| formula | space group | system | functional | remark | result |
|---|---|---|---|---|---|
| amorphous Ga-Zn oxide (Ga:Zn = 5:1) | - | Ga atom (with a share of the trapped electrons; neighbours O at 1.83, 1.87 and 1.89 Å; nearest metal Ga at 2.32 Å; 4.73 Å from the defect) at an O vacancy holding one H (charge -1; as H on metal; the missing O was bonded to 3 Ga; nearest metals Ga at 1.8 Å, Ga at 1.8 Å, Ga at 2.5 Å, Ga at 3.4 Å and Ga at 3.7 Å) | HSE06 ΔSCF on r²SCAN geometries | not checked against measurements; a learned potential made the glass; metals trap two of the electrons; without the cell's charged background, about 0.2 eV higher per unit of positive charge | ΔBE(Ga 2p) relative to the Ga mean in the defect-free film -1.19 eV |
| amorphous In-Ga-Zn-O (In:Ga:Zn = 1:4:1) | - | Ga atom (neighbours O at 1.82, 1.83, 1.85 and 1.88 Å; nearest metal Zn at 2.76 Å; 3.68 Å from the defect) at interstitial H (charge +1; as a hydroxyl; nearest metals Ga at 2.4 Å, Ga at 2.4 Å, Zn at 2.4 Å, Ga at 2.8 Å and Zn at 3.1 Å) | r²SCAN ΔSCF | not checked against measurements; a learned potential made the glass; without the cell's charged background, about 0.2 eV higher per unit of positive charge | ΔBE(Ga 2p) relative to the Ga mean in the defect-free film 0.23 eV |
| a-InGaO (In:Ga = 3:1) | - | Ga atom (with a share of the trapped electrons; neighbours O at 1.89, 1.91, 2.05 and 2.10 Å; nearest metal In at 3.05 Å; 1.62 Å from the defect) at an O vacancy (charge 0; the missing O was bonded to 3 In and 1 Ga; nearest metals Ga at 1.6 Å, In at 2.0 Å, In at 2.3 Å, In at 2.7 Å and Ga at 3.4 Å) | HSE06 ΔSCF on r²SCAN geometries | not checked against measurements; a learned potential made the glass; it may ionize in a larger cell | ΔBE(Ga 2p) relative to the Ga mean in the defect-free film -0.60 eV |
| amorphous In-Ga oxide (In:Ga = 1:5) | - | Ga atom (neighbours O at 1.86, 1.89 and 1.92 Å; H at 1.56 Å; nearest metal In at 3.12 Å; 1.56 Å from the defect) at an O vacancy holding one H (charge +1; as H on metal; the missing O was bonded to 1 In and 2 Ga; nearest metals Ga at 1.8 Å, In at 2.3 Å, Ga at 3.0 Å, Ga at 3.6 Å and Ga at 3.7 Å) | LAK ΔSCF on r²SCAN geometries | not checked against measurements; a learned potential made the glass; includes a lasting rearrangement of the glass; without the cell's charged background, about 0.2 eV higher per unit of positive charge | ΔBE(Ga 2p) relative to the Ga mean in the defect-free film 0.03 eV |
| SiO2 on GaN(1-100) | - | Ga atom (bonded to 3 N at 1.93 to 1.96 Å; 1.9 Å from the defect's centre; 4.4 Å into the GaN from the interface) (the higher in binding energy of 2 such) at an N vacancy (charge +1; 3.4 Å into the GaN from the interface) in a stack | r²SCAN ΔSCF on HSE06 geometries | atoms' shifts narrowly missed their lab check; one small model of the interface | Ga 2p binding energy minus its average over interior sites of the GaN without the defect 0.51 eV |
| epitaxial Al0.25Ga0.75N on GaN(0001) with no misfit strain relaxation | - | Ga atom (bonded to 3 N at 1.86 to 1.87 Å; 2.4 Å from the defect's centre; 6.0 Å into the Al0.25Ga0.75N from the interface at the N face (000-1) of GaN) at an N vacancy (charge +3; 6.1 Å into the Al0.25Ga0.75N from the interface at the Ga face (0001) of GaN) in a stack | HSE06 ΔSCF | atoms' shifts narrowly missed their lab check; one small model of the interface; the alloy is an ordered stand-in | Ga 2p binding energy shift with respect to the same atom without the defect 1.94 eV |
| β-gallia | C2/m, monoclinic | pair made of Hf on the Ga site and C on the O site (Hf_Ga–C_O), charge -1, on the Ga site with 6 O at 1.94 to 2.08 Å and the O site with 4 Ga at 1.87 to 2.08 Å, atom: Ga with 1 C at 1.92 Å and 5 O at 1.93 to 2.48 Å, 1.9 Å from the defect | PBEsol ΔSCF on r²SCAN geometries | such values missed their lab check, which had only other elements | Ga 2p BE shift referenced to the same crystallographic site in the pristine host -1.00 eV; Ga 2p core-level binding energy shift relative to the average over Ga sites in the perfect crystal -1.07 eV |
| amorphous In-Ga-Zn oxide (In:Ga:Zn = 3:2:1) | - | Ga atom (neighbours O at 1.83, 1.88 and 1.89 Å; H at 1.64 Å; nearest metal In at 3.08 Å; 1.64 Å from the defect) at an O vacancy holding two H (charge +2; as one H on metal and a hydroxyl; the missing O was bonded to 2 In and 2 Ga; nearest metals Ga at 1.7 Å, In at 2.3 Å, In at 2.4 Å, Ga at 2.6 Å and In at 3.5 Å) | r²SCAN ΔSCF | not checked against measurements; a learned potential made the glass; without the cell's charged background, about 0.2 eV higher per unit of positive charge | ΔBE(Ga 2p) relative to the Ga mean in the defect-free film 0.29 eV |
| amorphous Al2O3 on amorphous InGaZnO4 | - | Ga atom (bonded to 4 O at 1.79 to 1.88 Å; 3.1 Å from the defect's centre; 0.3 Å into the amorphous InGaZnO4 from the interface) at an O vacancy with added H (charge +3; 2.1 Å into the amorphous InGaZnO4 from the interface) in a stack | r²SCAN ΔSCF on HSE06 geometries | atoms' shifts narrowly missed their lab check; one small model of the interface; includes a wider rearrangement of the stack; an unsure alignment; atoms move off their sites; the passivant doesn't stay bonded at the defect | core-level shift (CLS) of Ga 2p from its mean binding energy inside the pristine (defect-free) amorphous InGaZnO4 0.45 eV |
| amorphous In-Ga oxide (In:Ga = 1:2) | - | metal with a share of the trapped electrons at an O vacancy (charge 0) | r²SCAN ΔSCF | not checked against measurements; a learned potential made the glass; some sites may ionize in a larger cell; some sites include a lasting rearrangement of the glass | mean Ga 2p core-level binding-energy shift over 38 Ga sites (relative to the Ga mean in the defect-free film) -0.38 eV; ΔE_B(Ga 2p) relative to the Ga average in the defect-free film (minimum of 38 Ga sites) -1.08 eV; maximum ΔE_B(Ga 2p) over 38 Ga-occupied sites, referenced to the mean for Ga in the defect-free film 0.15 eV; 1-standard-deviation spread of the Ga 2p XPS chemical shift over the 38 sites at which that atom is gallium 0.27 eV; average Ga 2p binding energy shift of the 32 Ga atoms coordinated by 3 O, with respect to the Ga average in the defect-free film -0.38 eV; average Ga 2p binding energy shift of the 6 Ga atoms coordinated by 4 O, with respect to the Ga average in the defect-free film -0.38 eV |
| amorphous In-Ga-Zn-O (In:Ga:Zn = 2:3:1) | - | Ga atom (with a share of the trapped electrons; neighbours O at 1.90, 1.97, 1.97 and 2.00 Å; nearest metal Ga at 2.91 Å; 1.83 Å from the defect) at an O vacancy (charge 0; the missing O was bonded to 1 In and 2 Ga; nearest metals In at 1.6 Å, Ga at 1.8 Å, Ga at 2.1 Å, In at 2.9 Å and In at 3.6 Å) | HSE06 ΔSCF on r²SCAN geometries | not checked against measurements; a learned potential made the glass | ΔBE(Ga 2p) relative to the Ga mean in the defect-free film -0.39 eV |
| bilayer of a-Al2O3 on top of a-In3GaZn2O8 | - | Ga atom (bonded to 4 O at 1.81 to 1.86 Å; 3.4 Å from the defect's centre; 0.2 Å into the amorphous In3GaZn2O8 from the interface) at an O vacancy with added NH (charge +6; 0.6 Å into the amorphous In3GaZn2O8 from the interface) in a stack | PBEsol ΔSCF on HSE06 geometries | atoms' shifts narrowly missed their lab check; one small model of the interface; includes a wider rearrangement of the stack; an unsure alignment; atoms move off their sites; the passivant doesn't stay bonded at the defect | Ga 2p binding energy shift with respect to the same atom without the defect 0.61 eV; initial-state term of ΔE_B(Ga 2p) relative to the same atom in the defect-free model 0.63 eV; Ga 2p chemical shift due to final-state effects, relative to the same atom in the defect-free system -0.02 eV |